According to r2SCAN+rVV10, an unsupported 6-cation-layer (100) slab cleaved from ferroelectric o-Hf0.5Zr0.5O2 (Pca21) (polar axis ∥ c, Hf–Zr alternating planes, 1×2 cell, bare, 1 Zn on Hf and 1 V_O per 51 Å² cell, dopants one cation layer beneath the surface at the lower-vacuum-level face (as found before doping)) (remark: not checked against measurements) has a site-averaged zinc effective coordination number of 3.8, an average Zn bond length of 1.940 Å, an average atoms-in-molecules (AIM) charge on zinc of 1.32 e, a minimum distance between Zn and the oxygen vacancy of 2.38 Å and a bond-vector change averaged over bonds far from the dopants of 0.12 Å.